Computed values

Task: estimate the LAK on r2SCAN geometries result for a Ga atom (bonded to 4 O; 3.04 Å from the defect) at interstitial H (charge -1; as a hydroxyl; nearest metals In at 2.6 Å, Zn at 2.7 Å, In at 2.7 Å, Ga at 3.0 Å and Ga at 3.1 Å) in low-density a-InGaZnO$_{4}$ model with ρ = 4.75 g·cm⁻³ (remark: such values missed their lab check; a learned potential made the glass; metals trap two of the electrons, and in HSE06 such forms are almost never as stable as charge +1; the sign means little, as η is near 1).
Answer: nuclear quadrupole coupling constant C_Q of ⁷¹Ga 9.1 MHz